Calculated properties

initially bare Si0.5Ge0.5(100), with buckled dimers (p(2×2)), after adsorbing 0.8 HCl per nm² (A = 1.23 nm² per surface cell) was studied in r2SCAN+rVV10 (remark: one random arrangement of the alloy; this method missed its lab check on level shifts), where its E_VBM − E_vac for the upper half of the slab equals -5.34 eV and its CBM of the slab's upper half vs. vacuum equals -4.83 eV.
Within optB88-vdW//rev-vdW-DF2, the loss of one Cl atom from adsorbed AlHCl to the Rh(111) surface, leaving AlH* and Cl* (remark: the same calculation in rev-vdW-DF2 missed its lab check; a bond is so stretched that an adsorbate may be little more than its pieces; the barrier may be far too high, as the path may not begin at the reactant's lowest pose) is found to have an E_a from the adsorbed reactant of 0.94 eV.
Within HSE06 on r2SCAN geometries, an O atom (bonded to 2 In and 1 Ga; 3.59 Å from the defect) at interstitial H (charge -1; as a hydroxyl; nearest metals Zn at 2.3 Å, Zn at 2.5 Å, Ga at 2.6 Å, Zn at 2.6 Å and Ga at 2.7 Å) in amorphous InGaZnO₄ (remark: such values missed their lab check; a learned potential made the glass; metals trap two of the electrons, and in HSE06 such forms are almost never as stable as charge +1) is found to have a ¹⁷O quadrupolar coupling constant C_Q of 5.37 MHz.
Within ωB97X-D3(BJ), gaseous PbH⁻ (triplet, anion of: lead monohydride) is found to have a Pb–H distance of 1.878 Å.
the reaction Ru(C2H5)Cp(CO)2* + O* → Ru(cyclo[CCHCHCHCH])(C2H5)(CO)2* + OH* on Ru(10-11) was studied in optB88-vdW//rev-vdW-DF2 (remark: this method puts whole depositions too far uphill; a ligand is bound by another atom than usual; a pose with a barely broken bond is lower), where its ΔE of reaction with adsorbates at infinite separation equals -0.65 eV.
Within GGA-PBEsol, ZrO₂:Ti (Pca2₁, Ti on 6.25% of cation sites) (ε_biax = -1%, (001) film, one Zr₃₀Ti₂O₆₄ SQS, monodomain, axes: 1 long, 3 along P (P = 0 in fluorite)) (remark: not checked against measurements) is found to have a clamped-film piezoelectric coefficient d33,f along the film normal of -3.73 pm/V.
GaN (P63mc) with Si on 6.25% of the N sites (2.7×10²¹ cm⁻³) (periodic array of neutral dopants, at the undoped r2SCAN lattice, no spin-orbit coupling) was studied in HSE06 on r2SCAN geometries (remark: not checked against measurements; the valence band edge is ill-defined), where its calculated mean energy of the third-lowest majority-spin impurity band in the gap (above the valence band edge) equals 1.35 eV, its calculated bottom of the third-lowest majority-spin impurity band in the gap (above the valence band edge) equals 0.73 eV, its calculated top of the third-lowest majority-spin impurity band in the gap (above the valence band edge) equals 1.88 eV, its filling of the third-lowest majority-spin impurity band in the gap equals 94 %, its share on Si of the third-lowest majority-spin impurity band in the gap equals 26 % and its share on Si's neighbors of the third-lowest majority-spin impurity band in the gap equals 31 %.
gaseous [NiI2]2 was studied in ωB97M-V//PBE0-D3(BJ) (remark: spin-contaminated; a ground state's spin is unsure), where its energy of the quintet relative to the singlet equals 7.8 kJ/mol.
Within RPBE//r2SCAN+rVV10, the removal of one surface atom as SiCl4(g) on 4H-SiC(0001), with one H on each top Si atom, after adsorbing 6.1 HCl per nm² (A = 0.98 nm² per surface cell) (remark: not checked against measurements; a rebuilt layer, which a real surface needn't reach; an upper bound; on the hexagonally stacked one of this polytype's two terraces) is found to have an E_rem, lowest value among the sites found, any ligands sourced from the surface of 0.66 eV.
The band of the wag of SiH2 bonded to Ge and Si (mixed with the twist of SiH2 bonded to Ge and Si; one mode per cell) at the reacting site after the step Si2H6(g) → Si2H5* + H* (at neighbouring atoms of two dimers in one row (bare Ge and bare Ge)) on clean Ge(001)-2×1 (2.6 nm² cell) was studied in GGA-PBEsol (remark: the product may have lower forms), where its harmonic wavenumber equals 624 1/cm.
Within PBE0-D3(BJ)//ωB97X-D3(BJ), the gas-phase dissociative electron attachment e⁻ + AsH(OMe) → As(OMe) + H⁻ (remark: not checked against measurements) is found to have a 0 K thermochemical threshold energy of 2.20 eV.
Within LAK on r2SCAN geometries, an O atom (bonded to 2 In, 1 Ga and 1 Zn; 3.96 Å from the defect) at interstitial H (charge +1; as a hydroxyl; nearest metals Zn at 2.3 Å, Zn at 2.5 Å, Ga at 2.5 Å, In at 2.9 Å and Ga at 3.0 Å) in amorphous In-Ga-Zn oxide (In:Ga:Zn = 1:1:2) (remark: such values missed their lab check; a learned potential made the glass) is found to have a ¹⁷O quadrupolar coupling constant C_Q of 4.01 MHz.
Within HSE, the silicon vacancy in ZrSiO₄ in I4₁/amd, no. 141 (charge -1, spin 1/2, about C1 symmetry, nucleus: O with 1 O at 1.31 Å, part of the defect and with the most spin) (remark: the state is in doubt) is found to have a site-projected net spin of p character (PAW sphere) of 0.562 electrons.
Within r2SCAN-D4//PBE0-D3(BJ), the gas-phase reaction [AlMe2Et]2 → 2 AlMe2Et is found to have a ΔH_diss at 298 K of 99.7 kJ mol⁻¹.
the aqueous reaction Si(OCH2CH3)4 + H2O → CH3CH2OH + Si(OH)(OCH2CH3)3 (undissociated molecules at 1 mol/L in pure water, no explicit solvent) was studied in r2SCAN-D4/SMD//B3LYP-D4 (remark: checked against only a few measurements), where its reaction Gibbs energy Δ_rG at 25 °C equals -15.8 kJ mol⁻¹.
C on Si's site next to a vacancy of Si in diamond cubic Si in Fd-3m (charge -1, spin 1/2, about Cs symmetry, nucleus: Si with 4 Si at 2.35 to 2.36 Å, 5.88 Å from the atom with the most spin) was studied in r2SCAN on HSE06 geometries, where its atomic spin population (Voronoi partitioning) equals 0.016 electrons.
the Ir_Al defect 4.2 Å beneath the Al/Ni-terminated (110) surface of NiAl was studied in rev-vdW-DF2 (remark: this method missed its lab check on pure metals), where its substitutional formation energy E_form (Ir supplied by solid iridium, Al removed to solid aluminum) equals 1.36 eV.
the dissociation step Mo(NH)Cl₃(ad) → MoCl₃(ad) + NH(ad) on β-Mo₂N(001) with mixed Mo/N termination was studied in rev-vdW-DF2 (remark: this method puts whole depositions too far uphill; the program warned about an electronic state), where its ΔE of reaction with adsorbates at infinite separation equals 0.39 eV.
Within PBE0-D3(BJ)//ωB97X-D3(BJ), the gas-phase dissociative electron attachment e⁻ + CF3CHF → C2HF3⁻ + F (parent molecule: 1,2,2,2-tetrafluoroethyl radical) (remark: not checked against measurements) is found to have a 0 K thermochemical threshold energy of 3.52 eV.
Within ωB97M-V//r2SCAN+rVV10, the reaction Al(acnac)* + Hacnac(g) → Al(acnac)2* + H* (on O) (acnac = 4-iminopent-2-en-2-olate) at a top Al atom (originally bonded to 3 O) on a-Al₂O₃ surface, no adsorbates (A = 1.11 nm² per surface cell) (remark: not checked against measurements; a state may be metastable; crowded by its periodic images; one patch of a glass that a learned potential made) is found to have a reaction energy of ligand uptake of -2.22 eV.
substitutional defect Zn_Sn in an unsupported 1T-SnS₂ sheet one monolayer thick was studied in r2SCAN+rVV10 (remark: not checked against measurements), where its formation energy when neutral (from hcp Zn and α-Sn) equals 1.68 eV.
ZrO₂:Ga (Pca2₁, 6.25% cation-site substitution, 1.56% of O sites vacant for charge balance) (unstressed, one Zr₃₀Ga₂O₆₃ special quasi-random structure, single-domain, long axis labelled 1, positive 3 along the polarization relative to the fluorite parent phase) was studied in r2SCAN+rVV10 (remark: not checked against measurements), where its piezoelectric coefficient e33 equals -1.33 C m⁻², its piezoelectric coefficient e31 equals -1.30 C m⁻², its piezoelectric coefficient e32 equals -2.01 C m⁻², its piezoelectric coefficient e15 equals -0.20 C m⁻² and its piezoelectric coefficient e24 equals 1.00 C m⁻².
Within HSE06-D3//r2SCAN+rVV10, W(CO)₆ over fluorinated m-HfO₂(001) (7.6 F_br per nm²) (associative (non-dissociative) adsorption at 0.95 nm⁻²) (remark: not checked against measurements; one of several forms of this termination; the surface is metastable, as it has a lower form) is found to have an E_slab+ads − E_slab − E_ads,free of -1.04 eV.
Within r2SCAN+rVV10, wurtzite AlN alloyed with Mg and Ti at 16.7% and 16.7% of the cation sites, respectively (zero stress, single Al₃₂Mg₈Ti₈N₄₈ SQS, monodomain state) (remark: not checked against measurements) is found to have a piezoelectric coefficient e33 of 1.90 C m⁻², a piezoelectric coefficient e31 of -0.59 C m⁻², a piezoelectric coefficient e15 of -0.23 C m⁻² and an e31,f piezoelectric coefficient of a substrate-clamped film of -1.48 C m⁻².